Computed values

- dititanium nitride (space group P4$_2$/mnm, tetragonal), Li in solid solution, rich limits set by the pure elements or spontaneous vacancies, ignoring other compounds: r2SCAN meta-GGA (remark: not checked against measurements; this route is in doubt) equilibrium activation energy for diffusion by the interstitial mechanism, relative to its most stable site (Ti-rich limit) 1.60 eV, equilibrium activation energy for diffusion by the interstitial mechanism, relative to its most stable site (N-rich limit) 3.80 eV
- β-carborundum, C-site Se (Se$_\text{C}$), charge +1, 1 unpaired electron, no free-carrier scattering, 1e20 defects/cm³: r2SCAN + T-matrix and Boltzmann transport (remark: this method missed its lab check on dopants that give free carriers; the defect's scattering is probably a little low; leaves out scattering by the defect's spin or reorientation; may not be converged in the phonon mesh; sensitive to a small gap between the defect's levels) phonon thermal conductivity degradation (T = 300 K) 57 %, 300 K thermal resistivity rise due to defects 2.6 m K/kW